1. GaAlO3, (100) film, about 12 Å thick (on the ordered crystal's own axes): HSE06@PBE ionization energy 8.19 eV
2. HfSnO₄ in #109, (110) surface plane, 9.6 Å thin film: LAK ionization energy 8.24 eV